Computed values

We ran HSE06 on the ordered GaP0.4As0.4Sb0.2(100) surface (space group C2) (thickness t = 17.9 Å) and found that its calculated electronic band gap is 1.60 eV.

We ran sX-LDA on the NaLuSe2(11-20) surface (space group R-3m) (thickness t = 6.0 Å) and found that its calculated electronic band gap is 1.86 eV.